Computed values

Q: What does LDA give for W3VS5Se3 (space group P3m1)?
A: The electronic density of states near the Fermi level (within about 0.4 eV) is 0.246 states/eV per atom.

Task: estimate the SG4 result for Ni2AuSe3 (space group P-3m1).
Answer: electronic density of states near the Fermi level (within about 0.4 eV) 0.413 states/eV per atom

Q: What does PBEsol give for a neutral V_Pt center (site 3 of 4) in tetragonal Ca2ScPt7P3 (space group I-4m2) (26-site supercell)?
A: The electronic density of states near the Fermi level (within about 0.4 eV) is 0.344 states/eV per atom.

Task: estimate the LDA result for a 2D form of ZrSnTeS3.
Answer: electronic density of states near the Fermi level (within about 0.4 eV) 0.183 states/eV per atom

Q: What does mBEEF give for tetragonal WPd2 (space group I4/mmm)?
A: The electronic density of states near the Fermi level (within about 0.4 eV) is 0.706 states/eV per atom.

Task: estimate the HSE06 result for a neutral V_Ni center (9-fold site) in monoclinic SrY2Ni4Ga2 (space group C2/m) (27-site supercell).
Answer: electronic density of states near the Fermi level (within about 0.4 eV) 0.499 states/eV per atom

Task: estimate the LDA result for a neutral Ca_Mo center in tetragonal CaMo2Ge2C (space group P4/mmm) (24-site supercell).
Answer: electronic density of states near the Fermi level (within about 0.4 eV) 0.482 states/eV per atom

Task: estimate the N12 result for tetragonal Ca3PdAg2 (space group P4/mmm).
Answer: electronic density of states near the Fermi level (within about 0.4 eV) 0.564 states/eV per atom